Computed values

1. Cs3RbNp2Te6 (No. 12): r2SCAN+rVV10 nearest neighbours (Np–Te) 2.91 Å, nearest neighbours (Rb–Te) 3.52 Å, nearest neighbours (Cs–Te) 3.64 Å
2. Ba3Gd(BO3)3 (No. 148): r2SCAN nearest neighbours (B–O) 1.37 Å, nearest neighbours (Gd–O) 2.28 Å, nearest neighbours (Ba–O) 2.66 Å
3. Ca3Ga2Si3 (No. 63): r2SCAN nearest neighbours (Si–Si) 2.31 Å, nearest neighbours (Ga–Si) 2.43 Å, nearest neighbours (Ca–Ga) 3.02 Å, nearest neighbours (Ca–Si) 3.06 Å
4. C11H13ClF3N3O4S3 (No. 9): r2SCAN+rVV10 nearest neighbours (C–Cl) 1.73 Å, nearest neighbours (C–S) 1.75 Å
5. CoRuAl2 (No. 123): r2SCAN nearest neighbours (Co–Al) 2.53 Å, nearest neighbours (Ru–Al) 2.53 Å
6. Ca2CuIrN2 (No. 47): r2SCAN nearest neighbours (Cu–N) 1.85 Å, nearest neighbours (Ir–N) 1.85 Å, nearest neighbours (Ca–N) 2.51 Å
7. TlUTe2Cl (No. 11): r2SCAN+rVV10 nearest neighbours (U–Cl) 2.55 Å, nearest neighbours (U–Te) 3.02 Å, nearest neighbours (Tl–Te) 3.34 Å
8. Zr2NiN (No. 63): r2SCAN nearest neighbours (Zr–N) 2.21 Å, nearest neighbours (Ni–Ni) 2.40 Å
9. Li2ZrSe3 (No. 12): r2SCAN nearest neighbours (Zr–Se) 2.69 Å, nearest neighbours (Li–Se) 2.70 Å
10. Sr3OsN3 (No. 176): r2SCAN nearest neighbours (Os–N) 1.85 Å, nearest neighbours (Sr–N) 2.69 Å
11. Li2Sn2S3 (No. 12): r2SCAN nearest neighbours (Li–S) 2.37 Å, nearest neighbours (Sn–S) 2.59 Å
12. LaRu2CP (No. 63): r2SCAN nearest neighbours (Ru–C) 1.87 Å, nearest neighbours (Ru–P) 2.46 Å, nearest neighbours (La–C) 2.73 Å